Within harmonic transition-state theory on r2SCAN+rVV10//rev-vdW-DF2, the loss of one Cl atom from adsorbed MoCl5 to the Mo(110) surface, leaving MoCl4* and Cl*, at an oxygen precoverage of 6.2 atoms per nm² (slab cell with a surface area of 1.12 nm²) (remark: the same calculation in rev-vdW-DF2 missed its lab check on clean surfaces' barriers; the saddle has no imaginary mode on a rigid slab; the layer rearranges into a higher form than its reference, and a lower one may exist; may be too fast, as any rise to the separated fragments isn't counted) is found to have a base-10 logarithm of the reaction probability per incident gas molecule at 300 °C, if not blocked by the layer of 0.0.